Computed values

Be4Si3BC3N [P3m1, no. 156] / r2SCAN / net magnetic moment μ 0.00 μ_B/atom
ordered CaYAsSe0.5S0.5 [I4/mmm, no. 139] / r2SCAN+rVV10 / net magnetic moment μ 0.00 μ_B/atom
HfMo2O8 [P-3m1] / r2SCAN+rVV10 / net magnetic moment μ 0.00 μ_B/atom
Nb2AlLiSe4Cl3 [R3, no. 146] / optB86b-vdW / net magnetic moment μ 0.00 μ_B/atom
GaSbO4 (gallium antimonate) [P21/c, no. 14] / r2SCAN / net magnetic moment μ 0.00 μ_B/atom
mercury zinc beryllium telluride HgZn6BeTe8 [P-42m, no. 111] / r2SCAN / net magnetic moment μ 0.00 μ_B/atom
LaHoSiO4Te [Pbcm] / r2SCAN (remark: 4f moments left out) / net magnetic moment μ 0.00 μ_B/atom
CuTe (cupric telluride) [R3m, no. 160] / r2SCAN+rVV10 / net magnetic moment μ 0.00 μ_B/atom
RbBiO3 [R-3] / r2SCAN+rVV10 / net magnetic moment μ 0.00 μ_B/atom
holmium erbium osmium boride HoErOsB6 [Pbam, no. 55] / LDA (remark: 4f moments left out) / net magnetic moment μ 0.00 μ_B/atom
Pd-Be-Ga compound Pd13Be11Ga2 [P4/mmm, no. 123] / r2SCAN / net magnetic moment μ 0.00 μ_B/atom
Ru-Zn-Al compound Ru5ZnAl6 [Immm, no. 71] / r2SCAN / net magnetic moment μ 0.00 μ_B/atom
Pd9Rb3Ge4Si2 [Cmcm, no. 63] / r2SCAN / net magnetic moment μ 0.00 μ_B/atom
Mn5Ge2Si [Cmcm, no. 63] / r2SCAN / net magnetic moment μ 1.84 μ_B/atom
dysprosium ruthenium gallium silicide Dy2Ru2GaSi3 [P21/m, no. 11] / PBEsol (remark: 4f moments left out) / net magnetic moment μ 0.00 μ_B/atom
palladium copper germanide PdCu47Ge6 [P1, no. 1] / r2SCAN / net magnetic moment μ 0.00 μ_B/atom
CCTO (calcium copper titanium oxide) / r2SCAN+U / net magnetic moment μ 0.00 μ_B/atom
iron cobalt germanide Fe4Co5Ge2 [P-4m2, no. 115] / r2SCAN / net magnetic moment μ 1.73 μ_B/atom
Na2SeS4 [C2/c, no. 15] / HSE06+D3 / net magnetic moment μ 0.00 μ_B/atom
LiSrLa3ZnSb2O12 [P21] / r2SCAN / net magnetic moment μ 0.00 μ_B/atom
chromium titanium nitride CrTi2N3 [Immm, no. 71] / r2SCAN (remark: the magnetic order is undecided) / net magnetic moment μ 0.33 μ_B/atom
Zn3Hg2GeP2Se4 [P-4m2, no. 115] / r2SCAN / net magnetic moment μ 0.00 μ_B/atom
rubidium silver tantalum selenide RbAg2TaSe4 [I222, no. 23] / r2SCAN+rVV10 / net magnetic moment μ 0.00 μ_B/atom
PdGe11O24 [C2/c] / r2SCANh / net magnetic moment μ 0.00 μ_B/atom